Bi3InSe3Te3 (R3m); PET-MAD-S 1.6+D3(BJ) (machine-learned potential); atomic volume: 31 Å3/atom
rock-salt zirconium mononitride (Fm-3m), +2.4% strain along [001], no Poisson relaxation; HSEsol; calculated energy gap: 0.0 eV; vs expt.: unstrained ZrN (NaCl type, Fm-3m): band gap = 0 eV (a metal, no gap)
MgGe2S2Se (Immm); mBEEF; directional harmonic mean hole mass ⟨1/m_h*⟩⁻¹: 0.162 m₀
β-Y2Si2O7 (C2/m), +2% biaxial strain in the (001) plane, other dimensions held; MACE-MPA-0 (machine-learned potential); E(ε) − E(0): 10.01 meV atom⁻¹; ⟨σ_∥⟩ (tension positive): 5.774 GPa
ZrPtPb (F-43m); PET-OMat-S (machine-learned potential); longitudinal sound velocity v_l (polycrystalline): 4.034 km/s; polycrystalline shear wave velocity: 2.174 km/s; θ_D^el: 254.5 K
Ge (P43212), +3.38% shear strain between [110] and [001]; PBEsol; calculated energy gap: 0.3 eV
Ag3BiS4 (I-42m); HSE06; atomic volume: 25 Å3/atom
Cu2TiS3 (C2/m); vdW-DF3-opt2 (remark: doubtful: it includes the strain energy of another functional's geometry); formation energy: -0.9 eV per atom
ZrNbTiN3 (P-3m1); optB86b-vdW; formation energy: -1.6 eV per atom
NbWIr2 (Pmmm); OFR2; near-Fermi-level density of states (DOS, window half-width ≈ 0.2 eV): 0.676 states/eV per atom; ⟨v_F⟩: 5.918 10⁵ m/s
kesterite silver zinc tin sulfide, external pressure of 2 GPa; LC-ωPBE; calculated energy gap: 6.8 eV
Ba2SCl2 (P-3m1); HSE06+D3; mass density: 3.883 g/cm³; avg. NN distance r_NN: 3.090 Å; unit-cell edge length a: 4.815 Å; lattice parameter c: 8.044 Å; average distance from the Ba site to its 6 nearest neighbors: 3.159 Å